Calculations on Sb on Ga's site in wurtzite GaN in P63mc (charge +1, spin 1/2, about C3v symmetry, nucleus: Ga with 4 N at 1.93 to 1.96 Å, 1.96 Å from the atom with the most spin, mean of 3 alike) with HSE06 yield a quadrupole coupling eQVzz/h of ⁶⁹Ga of 11.1 MHz, a field-gradient asymmetry η of 0.60, a net spin on the atom (in its Voronoi cell) of 0.002 electrons, a net s spin on the atom (in its PAW sphere) of -0.001 electrons and a net d spin on the atom (in its PAW sphere) of 0.001 electrons.